Simulation summary

Q: What does AM05+SOC give for cubic CuScMg2 in No. 216 (in the Mg2ScPd lattice)?
A: The electronic density of states near the Fermi level (within about 0.2 eV) is 0.618 states/eV per atom and the mean carrier speed at the Fermi energy is 3.852 10⁵ m/s.

Q: What does HSE06 give for monoclinic Pd3Ti2 in No. 12 (remark: doubtful: it relaxed to a cell whose proportions differ from the given one's by over 8%)?
A: The electronic density of states near the Fermi level (within about 0.2 eV) is 0.453 states/eV per atom.

Q: What does HSE06 give for Mo4N3 in I4/mmm (on the lattice of Nb4N3)?
A: The electronic density of states near the Fermi level (within about 0.2 eV) is 0.779 states/eV per atom.

Q: What does vdW-DF2 give for trigonal Zn2YGe2 in No. 164?
A: The electronic density of states near the Fermi level (within about 0.2 eV) is 0.424 states/eV per atom.

Task: estimate the LDA result for rhombohedral VInO2 in No. 166.
Answer: electronic density of states near the Fermi level (within about 0.2 eV) 0.886 states/eV per atom, mean carrier speed at the Fermi energy 1.880 10⁵ m/s, spin polarization around the Fermi energy 77.12 % and highest spin magnetic moment among all atomic sites 1.385 Bohr magnetons

Q: What does r2SCAN give for Sc4PdNi2Cu in R-3m?
A: The electronic density of states near the Fermi level (within about 0.2 eV) is 0.618 states/eV per atom.

Task: estimate the r²SCAN+rVV10 result for orthorhombic Mo4TiNb in No. 65.
Answer: electronic density of states near the Fermi level (within about 0.2 eV) 0.558 states/eV per atom

Task: estimate the r2SCAN result for hexagonal CuAgCa2As2 in No. 187 (in the Sr2AgCuAs2 lattice).
Answer: electronic density of states near the Fermi level (within about 0.2 eV) 0.022 states/eV per atom

Q: What does PBEsol give for tetragonal RuPrSi in No. 129 (remark: doubtful: a missing or small moment may come from starting with too little spin, or none)?
A: The electronic density of states near the Fermi level (within about 0.2 eV) is 5.109 states/eV per atom.

Task: estimate the r²SCAN-L result for hexagonal SnCuNb in No. 194.
Answer: electronic density of states near the Fermi level (within about 0.2 eV) 0.955 states/eV per atom

Q: What does WC give for tetragonal Pb3PtLa in No. 107?
A: The electronic density of states near the Fermi level (within about 0.2 eV) is 0.382 states/eV per atom.

Task: estimate the LDA result for hexagonal SnHgSr in No. 186 (under uniaxial strain of +2% in the [0001] direction).
Answer: electronic density of states near the Fermi level (within about 0.2 eV) 0.142 states/eV per atom, strain energy 1.643 meV per atom and uniaxial normal stress (compression negative) 0.951 GPa

Q: What does HSE06 give for SrMgInZn in R3m?
A: The electronic density of states near the Fermi level (within about 0.2 eV) is 0.454 states/eV per atom and the mean carrier speed at the Fermi energy is 6.181 10⁵ m/s.

Q: What does BEEF-vdW give for trigonal Zr3S5Te in No. 156 (ε = +3% along [11-20], all other strain components zero)?
A: The electronic density of states near the Fermi level (within about 0.2 eV) is 0.240 states/eV per atom, the strain energy is 7.024 meV per atom and the uniaxial normal stress (compression negative) is 2.953 GPa.

Q: What does r2SCAN give for tetragonal SnCu2BeTe4 in No. 121?
A: The electronic density of states near the Fermi level (within about 0.2 eV) is 0.085 states/eV per atom.

Q: What does HSE06 give for cubic AuTa3 in No. 223 (in the Hf3Au lattice)?
A: The electronic density of states near the Fermi level (within about 0.2 eV) is 1.017 states/eV per atom.

Task: estimate the TM result for cubic PdPtZr6 in No. 200.
Answer: electronic density of states near the Fermi level (within about 0.2 eV) 1.177 states/eV per atom

Task: estimate the LDA result for tetragonal Al5PtZn in No. 123.
Answer: electronic density of states near the Fermi level (within about 0.2 eV) 0.384 states/eV per atom

Task: estimate the PBEsol result for orthorhombic AgCoEr in No. 74.
Answer: electronic density of states near the Fermi level (within about 0.2 eV) 2.480 states/eV per atom, spin polarization around the Fermi energy -81.26 % and highest spin magnetic moment among all atomic sites 2.413 Bohr magnetons

Task: estimate the HSE12 result for Pt2Ag in P-3m1.
Answer: electronic density of states near the Fermi level (within about 0.2 eV) 0.570 states/eV per atom and mean carrier speed at the Fermi energy 7.463 10⁵ m/s

Q: What does r²SCAN+SOC give for tetragonal HfScP2 in No. 141?
A: The electronic density of states near the Fermi level (within about 0.2 eV) is 0.323 states/eV per atom.

Q: What does SCAN+rVV10 give for Sc2AsTe in R3m?
A: The electronic density of states near the Fermi level (within about 0.2 eV) is 0.537 states/eV per atom and the mean carrier speed at the Fermi energy is 3.451 10⁵ m/s.

Q: What does LDA give for cubic PdV6Si in No. 200?
A: The electronic density of states near the Fermi level (within about 0.2 eV) is 1.647 states/eV per atom, the Hill-averaged shear modulus GH is 90.75 GPa, the Young's modulus (Voigt–Reuss–Hill average) is 240.2 GPa, the C11 is 372.5 GPa, the C12 is 153.4 GPa and the C44 is 80.02 GPa.

Q: What does vdW-DF2 give for cubic Ag3Pt in No. 221 (2 GPa) (remark: doubtful)?
A: The electronic density of states near the Fermi level (within about 0.2 eV) is 0.273 states/eV per atom.

Q: What does PBEsol give for hexagonal SnNiMo in No. 194?
A: The electronic density of states near the Fermi level (within about 0.2 eV) is 1.217 states/eV per atom, the Hill-averaged shear modulus GH is 74.80 GPa, the Young's modulus (Voigt–Reuss–Hill average) is 199.2 GPa, the C11 is 295.9 GPa, the C12 is 169.1 GPa and the C13 is 128.0 GPa.

Task: estimate the r2SCAN result for orthorhombic GaPt2Ca2 in No. 71.
Answer: electronic density of states near the Fermi level (within about 0.2 eV) 0.394 states/eV per atom, polarization-averaged intraband plasma energy 4.425 eV and ⟨ρλ⟩ (orientational average) 17.07 10⁻¹⁶ Ω m²

Q: What does PBEsol give for cubic NbTiBa2O6 in No. 225 (2 GPa)?
A: The electronic density of states near the Fermi level (within about 0.2 eV) is 0.205 states/eV per atom.

Q: What does r2SCAN give for orthorhombic AlTa2 in No. 69?
A: The electronic density of states near the Fermi level (within about 0.2 eV) is 0.621 states/eV per atom, the mean carrier speed at the Fermi energy is 4.743 10⁵ m/s, the polarization-averaged intraband plasma energy is 5.452 eV and the ⟨ρλ⟩ (orientational average) is 10.10 10⁻¹⁶ Ω m².

Q: What does HSE06 give for orthorhombic In2La3 in No. 71 ((010) plane strained biaxially by -2.4%)?
A: The electronic density of states near the Fermi level (within about 0.2 eV) is 0.613 states/eV per atom, the strain energy is 9.169 meV per atom and the ⟨σ∥⟩ (tension positive) is -1.970 GPa.

Q: What does LDA give for trigonal In3Pd2 in No. 164?
A: The electronic density of states near the Fermi level (within about 0.2 eV) is 0.290 states/eV per atom.

Q: What does MS-B86bl give for tetragonal Pb4YSr in No. 119?
A: The electronic density of states near the Fermi level (within about 0.2 eV) is 0.563 states/eV per atom.

Task: estimate the HSE06 result for tetragonal IrPdLaGe2 in No. 119 (in the LaCoIrGe2 lattice).
Answer: electronic density of states near the Fermi level (within about 0.2 eV) 0.522 states/eV per atom